monoclinic Ag4AuPd (C2/m, #12) | r2SCAN+SOC (remark: doubtful: it includes the strain energy of another functional's geometry) | ΔE_f -0.09 eV/atom
tetragonal Fe3NiPt2(110) surface (P4/mmm, #123), 7.5 Å film | PBEsol | magnetization M 1.66 μB per atom
monoclinic CrRh2Te4(001) surface (C2/m, #12), 5.9 Å film | LDA | average DOS within approximately ±0.2 eV of the Fermi level 0.754 states/eV per atom | spin polarization near the Fermi level -8.44 % | highest spin moment of any atom 2.115 μB
monoclinic BiO6Pb2Sc (P21/c, #14) | r2SCAN | calculated bandgap 1.65 eV
Pt2NiZn (I4/mmm), (100) surface, 3.9 Å film | PBEsol+DMFT | largest long-lived d-shell local moment in the paramagnetic state 0.503 μB | max. instantaneous d moment 1.059 μB | quasiparticle mass enhancement 1/Z 1.758
monoclinic Ca2CrNbO6(010) surface (P21/c, #14), 5.5 Å film | PBEsol (remark: not the ground state) | surface energy per unit area 1.28 J/m²
tetragonal AgHfMgZr (P4mm, #99) | LDA | calculated bandgap 0.00 eV
MnN (I4/mmm), O substituting for N, 1 in 16 | r2SCAN | substitution energy E_sub -2.36 eV
monoclinic NbO4Y(010) surface (P2/c, #13), 10.8 Å film | HSE06 | nearest-neighbor distance averaged over all atoms 1.922 Å | film thickness t from the outermost nuclear positions 10.12 Å | minimum interatomic distance 1.820 Å
orthorhombic Ge2Pd3Zr (Pmc21, #26), aluminum incorporated on the germanium sublattice (Al(Ge)) (next to 8 Pd and 1 Zr), 1 in 8 | SevenNet-l3i5 (machine-learned potential) | substitution energy E_sub -0.57 eV
hexagonal Mo3Te8Ti (P-6m2, #187) | r2SCAN+rVV10 | average DOS within approximately ±0.4 eV of the Fermi level 0.234 states/eV per atom
tetragonal AgCuHf (P4/mmm, #123) | r2SCAN | average DOS within approximately ±0.4 eV of the Fermi level 0.456 states/eV per atom
tetragonal BaO4W, rhenium incorporated on the tungsten sublattice (Re(W)), 1 in 4 | LDA (remark: doubtful: it includes the strain energy of another functional's geometry) | substitution energy E_sub 3.31 eV
tetragonal Al3NiPtRh (I4/mmm, #139) | optB88-vdW | ΔE_f -0.89 eV/atom
tetragonal Al2WZn (I-4m2, #119), molybdenum incorporated on the tungsten sublattice (Mo(W)), 1 in 9 | r2SCAN | substitution energy E_sub -0.73 eV
scheelite-type GeHfO4(101) surface, 13.2 Å film | r2SCAN+rVV10 | IP 6.47 eV